Computed values

PBEsol on HSE06 geometries gives Co on a lattice site (CoSi) in diamond cubic Si in Fd-3m (charge -1, spin 1, about Cs symmetry, nucleus: Si with 4 Si at 2.34 to 2.36 Å, 3.9 Å from the atom with the most spin) (remark: the isotropic part lacks core polarization) an isotropic ²⁹Si hyperfine coupling a of -9.51 MHz and an axial ²⁹Si hyperfine coupling b (A∥ = a + 2b) of -1.49 MHz.